First-principles data

crystal & space group & functional & bulk modulus K [GPa] & experiment \\
\hline
Mo & Im-3m & DFT (PBE) & 258 & bulk modulus 273 GPa (bcc, 298 K) \\
ZnMgSe$_{2}$ & P6$_{3}$mc & DFT-LDA & 60 & - \\